When FeCo4Pt3 [Immm, #71] is calculated with DFT (r2SCAN), the Fe 3d electron count per atom (filled states) is 6.5, the iron 3d band centre (filled states only, Fermi level at zero) is -3.67 eV, the Co 3d electron count per atom (filled states) is 7.7, the cobalt 3d band centre (filled states only, Fermi level at zero) is -2.75 eV, the Pt 5d electron count per atom (filled states) is 9.0 and the platinum 5d band centre (filled states only, Fermi level at zero) is -3.92 eV.
When Mg6CoGa2 [Imm2] is calculated with DFT (r2SCAN), the Co 3d electron count per atom (filled states) is 8.1, the cobalt 3d band centre (filled states only, Fermi level at zero) is -1.84 eV, the Ga 4s electron count per atom (filled states) is 1.6, the gallium 4s band centre (filled states only, Fermi level at zero) is -6.08 eV, the Ga 4p electron count per atom (filled states) is 3.3 and the gallium 4p band centre (filled states only, Fermi level at zero) is -2.61 eV.
When Fr3RbTe2O8 [P-3m1, #164] is calculated with DFT (r2SCAN), the Rb 4p electron count per atom (filled states) is 6.0, the occupied Rb 4p band centre relative to the VBM is -8.19 eV, the Te 5s electron count per atom (filled states) is 0.7, the occupied Te 5s band centre relative to the VBM is -7.45 eV, the Te 5p electron count per atom (filled states) is 1.4 and the occupied Te 5p band centre relative to the VBM is -3.35 eV.
We ran r2SCAN+rVV10 on C5H6N2O5 [P-1] and found that its N 2p electron count per atom (filled states) is 3.7 and its occupied N 2p band centre relative to the VBM is -6.01 eV.